Compound, Case, Theory, Remark, Result
CHCHCHCCHO adsorbed on the Cu (111) facet, -, r²SCAN+rVV10//rev-vdW-DF2, the same calculation in rev-vdW-DF2 missed its lab check, "formation energy relative to CH4(g), H2O(g) and H2(g) 7.79 eV"
SiF2N(CH3)2 adsorbed on Co/Si-terminated CoSi(100), -, r²SCAN+rVV10//rev-vdW-DF2, the same calculation in rev-vdW-DF2 missed its lab check; the slab's lower magnetic state isn't used, "ΔE_form against gas-phase CH4, NH3, SiH4, HF and H2 -3.21 eV"
MoF adsorbed on Mo(110) precovered with 7.1 N per nm², 1.12 nm² cell, rev-vdW-DF2, this method missed its lab check on clean surfaces, "formation energy relative to Mo(s), HF(g) and H2(g) -0.85 eV; shift in adsorption energy vs. the clean surface (positive if weaker) -0.52 eV"
(CH3)3CNH adsorbed on the nitrogen-terminated (10-11) face of epsilon-phase TaN, -, optB88-vdW//rev-vdW-DF2, the same calculation in rev-vdW-DF2 missed its lab check, "formation energy relative to CH4(g), NH3(g) and H2(g) 0.36 eV"